DFT results

Q: What does r2SCAN+rVV10 give for Ag3Te2S in Cmcm?
A: The CIELAB lightness is 59, the a* coordinate in CIELAB color space is -5, the yellowness (b*) is 5 and the CIELAB chroma is 8.

Q: What does r2SCAN+rVV10 give for GaLa$_{3}$O in No. 221?
A: The CIELAB lightness is 82, the a* coordinate in CIELAB color space is 4, the yellowness (b*) is 0.00 and the CIELAB chroma is 4.